- MoB2 in P63/mmc: DFT-LDA near-Fermi-level density of states (DOS, window half-width ≈ 0.2 eV) 0.215 states/eV per atom
- Pt3Fe in Pm-3m, on the lattice of Ni3Fe: DFT (PBEsol) near-Fermi-level density of states (DOS, window half-width ≈ 0.2 eV) 1.102 states/eV per atom, average Fermi velocity 3.894 10⁵ m/s, spin polarization around the Fermi energy -13.48 %, largest on-site spin moment 2.190 μ_B; vs expt.: unstrained Pt3Fe (Cu3Au type, Pm-3m): ordered moment = 3.3 μB (for Fe, atomically ordered, neutron diffraction)
- trigonal NbMoS₃Se in P3m1, at 0.5 GPa: GFN1-xTB (tight binding) (remark: doubtful: it relaxed to a cell whose proportions differ from the given one's by over 8%) near-Fermi-level density of states (DOS, window half-width ≈ 0.2 eV) 0.750 states/eV per atom
- tetragonal TiCoNiAl intermetallic in P4mm: r2SCAN meta-GGA near-Fermi-level density of states (DOS, window half-width ≈ 0.2 eV) 0.886 states/eV per atom, average Fermi velocity 2.750 10⁵ m/s
- face-centered cubic titanium: r2SCAN meta-GGA near-Fermi-level density of states (DOS, window half-width ≈ 0.2 eV) 1.562 states/eV per atom, average Fermi velocity 3.515 10⁵ m/s, modulus of rigidity (Hill average) 39.54 GPa, isotropic Young's modulus in the Voigt–Reuss–Hill (VRH) scheme 106.3 GPa, stiffness matrix element C11 137.8 GPa, stiffness matrix element C12 101.8 GPa; vs expt.: Ti (P63/mmc): Young's modulus = 120 GPa (typical value); Ti (α hcp, P63/mmc): shear modulus = 43 GPa
- tetragonal WAg₃ intermetallic in I4/mmm, at the lattice parameters of WPt₃: DFT (PBE) near-Fermi-level density of states (DOS, window half-width ≈ 0.2 eV) 1.045 states/eV per atom, average Fermi velocity 2.453 10⁵ m/s
- B2 MgLa: r2SCAN meta-GGA near-Fermi-level density of states (DOS, window half-width ≈ 0.2 eV) 1.012 states/eV per atom, average Fermi velocity 3.493 10⁵ m/s
- monoclinic RbFePBr in Cc, +3% [001] uniaxial strain: DFT-LDA (remark: doubtful) near-Fermi-level density of states (DOS, window half-width ≈ 0.2 eV) 0.660 states/eV per atom
- hcp copper in P6₃/mmc: PW91 near-Fermi-level density of states (DOS, window half-width ≈ 0.2 eV) 0.334 states/eV per atom, average Fermi velocity 9.564 10⁵ m/s
- B2 RuAl in Pm-3m: DFT (PBE) near-Fermi-level density of states (DOS, window half-width ≈ 0.2 eV) 0.787 states/eV per atom, average Fermi velocity 5.602 10⁵ m/s
- La2Tl in P63/mmc: DFT (PBEsol) near-Fermi-level density of states (DOS, window half-width ≈ 0.2 eV) 1.541 states/eV per atom
- perovskite-type GdRh₃B: DFT-LDA near-Fermi-level density of states (DOS, window half-width ≈ 0.2 eV) 0.689 states/eV per atom, spin polarization around the Fermi energy -0.05 %, largest on-site spin moment 6.909 μ_B
- Cu2NBr in C2, on the lattice of Cu2NCl: DFT-LDA near-Fermi-level density of states (DOS, window half-width ≈ 0.2 eV) 0.424 states/eV per atom, average Fermi velocity 4.251 10⁵ m/s
- tetragonal FeAg intermetallic in P4/mmm: DFT (PBEsol) near-Fermi-level density of states (DOS, window half-width ≈ 0.2 eV) 0.989 states/eV per atom, average Fermi velocity 3.671 10⁵ m/s, spin polarization around the Fermi energy -70.96 %, largest on-site spin moment 2.901 μ_B
- orthorhombic zirconium chromium silicide (Zr₂CrSi₆) in C222, at the lattice parameters of Ti₂CrSi₆: DFT-LDA (remark: doubtful: the average over energy may be far from the value at the Fermi level itself, and can even change the other way) near-Fermi-level density of states (DOS, window half-width ≈ 0.2 eV) 0.327 states/eV per atom
- TaWN2 in Cm, on the lattice of TaNbN2: DFT (PBEsol) near-Fermi-level density of states (DOS, window half-width ≈ 0.2 eV) 0.509 states/eV per atom
- cubic tetrairon nitride in Pm3̄m: PW91 near-Fermi-level density of states (DOS, window half-width ≈ 0.2 eV) 1.242 states/eV per atom, spin polarization around the Fermi energy -36.35 %, largest on-site spin moment 2.852 μ_B; vs expt.: ordered moment = 2.01 μB (γ' antiperovskite, for Fe, face-centre site Fe II)
- rhombohedral copper bismuth telluride (CuBiTe₂) in R3̄m, at 3 GPa: r2SCAN meta-GGA near-Fermi-level density of states (DOS, window half-width ≈ 0.2 eV) 0.271 states/eV per atom, average Fermi velocity 6.785 10⁵ m/s
- Pt3CoGeSi3 in Pm, -1.5% biaxial strain in the (001) plane: r2SCAN+rVV10 near-Fermi-level density of states (DOS, window half-width ≈ 0.2 eV) 0.273 states/eV per atom
- tetragonal calcium tin zinc selenide (CaSn₂ZnSe₄) in P4mm: rev-vdW-DF2 near-Fermi-level density of states (DOS, window half-width ≈ 0.2 eV) 0.216 states/eV per atom
- niobium tungsten selenide (NbWSe₄), freestanding sheet: r2SCAN meta-GGA near-Fermi-level density of states (DOS, window half-width ≈ 0.2 eV) 0.514 states/eV per atom
- orthorhombic ordered Zr₀.₅Ti₀.₅Si₀.₅Ge₀.₅ in Pmmm, +3% uniaxial deformation along [001], cell otherwise fixed: DFT (PBE) near-Fermi-level density of states (DOS, window half-width ≈ 0.2 eV) 0.532 states/eV per atom, average Fermi velocity 3.482 10⁵ m/s, strain energy Es 5.000 meV per atom, axial stress under uniaxial loading (tensile positive) 3.084 GPa
- titanium(III) oxychloride, freestanding sheet: optB86b-vdW near-Fermi-level density of states (DOS, window half-width ≈ 0.2 eV) 0.496 states/eV per atom
- rhombohedral TiMo intermetallic in R3̄m: r2SCAN meta-GGA near-Fermi-level density of states (DOS, window half-width ≈ 0.2 eV) 1.141 states/eV per atom, average Fermi velocity 4.280 10⁵ m/s
- alpha-tin: vdW-DF-cx near-Fermi-level density of states (DOS, window half-width ≈ 0.2 eV) 0.071 states/eV per atom, modulus of rigidity (Hill average) 20.88 GPa, isotropic Young's modulus in the Voigt–Reuss–Hill (VRH) scheme 53.55 GPa, stiffness matrix element C11 60.38 GPa, stiffness matrix element C12 31.42 GPa, stiffness matrix element C44 26.68 GPa; vs expt.: C11 = 69 GPa (gray tin, 300 K), C12 = 29 GPa (diamond), C44 = 36.2 GPa (gray tin); Sn (tetragonal, I41/amd): shear modulus = 18.4 GPa, Young's modulus = 49.9 GPa
- tetragonal Hf₂Au intermetallic in I4/mmm: PBE+SOC near-Fermi-level density of states (DOS, window half-width ≈ 0.2 eV) 0.377 states/eV per atom, average Fermi velocity 4.737 10⁵ m/s
- trigonal Nb₂O₃Se in P3m1, biaxially strained by +3% in the (0001) plane, cell otherwise fixed: r2SCAN meta-GGA near-Fermi-level density of states (DOS, window half-width ≈ 0.2 eV) 0.976 states/eV per atom
- monoclinic Au₂Ni₃In₂ intermetallic in Cm: r2SCAN meta-GGA near-Fermi-level density of states (DOS, window half-width ≈ 0.2 eV) 0.567 states/eV per atom
- rhombohedral TiTaCSi in R3m: DFT-LDA near-Fermi-level density of states (DOS, window half-width ≈ 0.2 eV) 0.594 states/eV per atom, average Fermi velocity 4.319 10⁵ m/s
- orthorhombic Cu₂NiSn intermetallic in Cmcm, ε_biax = +1% in the (001) plane: DFT (PBE) near-Fermi-level density of states (DOS, window half-width ≈ 0.2 eV) 0.477 states/eV per atom, strain energy Es 1.401 meV per atom, avg. in-plane stress (+ = tension) 1.736 GPa
- tetragonal AlCu intermetallic in P4/mmm: DFT (PBEsol) near-Fermi-level density of states (DOS, window half-width ≈ 0.2 eV) 0.316 states/eV per atom, average Fermi velocity 9.128 10⁵ m/s
- tetragonal ordered Ba₀.₅Sr₀.₅RuO₃ in P4/mmm: r2SCAN meta-GGA near-Fermi-level density of states (DOS, window half-width ≈ 0.2 eV) 0.253 states/eV per atom, spin polarization around the Fermi energy -62.41 %, largest on-site spin moment 1.472 μ_B